crystal	symmetry	system	method	result
Ti2GeO5	Imma	-	r2SCAN+U	formation enthalpy -2.7 eV/atom
Fe3H	P-4m2	-	r2SCAN	total magnetic moment per atom 2.0 Bohr magnetons per atom
HoFeC2	Cc	-	r2SCAN	formation enthalpy -0.3 eV/atom
Pb2MnSi2O7Cl	P4bm	-	HSE06	calculated band gap 3.9 eV
trigonal FeSn2Ge	#164	-	r2SCAN	calculated band gap 0.0 eV
orthorhombic Th2ZrNbSb2	#71	-	r2SCAN	fully quasi-harmonic mean linear thermal expansivity at T = 300 K computed with r2SCAN 8.1 ppm/°C; fraction of the positive contribution to thermal expansion canceled by modes with negative Grüneisen parameters at 300 K (r2SCAN) 0.00 %
orthorhombic TaNbOs8	#38	-	r2SCAN	B0 350 GPa
monoclinic LuIrO4	#14	-	HSE06	calculated band gap 1.4 eV
cubic Zn2Co3IrS8	#212	-	r2SCAN	density 5.53 g cm⁻³; decomposition energy (negative if stable) 17 meV/atom; cohesive energy 4.07 eV/atom
rhombohedral Cu2HfRuS5	#160	-	r2SCAN+rVV10	density 5.92 g cm⁻³; decomposition energy (negative if stable) 88 meV/atom; cohesive energy 4.95 eV/atom; density of states at the Fermi level 0.39 per eV per atom
Ba5Ru2O10	P63/mmc	-	r2SCAN	G-modulus 37 GPa; E 97 GPa
orthorhombic Ti2CO2	#59	-	r2SCAN+rVV10	density 4.27 g cm⁻³; decomposition energy (negative if stable) 216 meV/atom; cohesive energy 6.89 eV/atom; density of states at the Fermi level 0.05 per eV per atom
orthorhombic Hg5ZnP2O	#24	spin polarisation off	r2SCAN+rVV10	density 8.24 g cm⁻³; cohesive energy 1.74 eV/atom; density of states at the Fermi level 0.037 per eV per atom
BaPdAl2O5	Cmcm	-	r2SCAN	V/N 13 A^3/atom
tetragonal Au4MoO4	#111	-	r2SCAN	formation enthalpy -0.8 eV/atom
Y2Mn3S3Cl6	R-3c	-	r2SCAN	density 2.72 g cm⁻³; cohesive energy 4.31 eV/atom